Simulation summary

rhombohedral Ga2 Sc2 Zn15 (R-3m) / DFT (r2SCAN) / nearest neighbours (Zn–Zn) 2.47 Å / nearest neighbours (Ga–Ga) 2.53 Å / nearest neighbours (Sc–Ga) 2.96 Å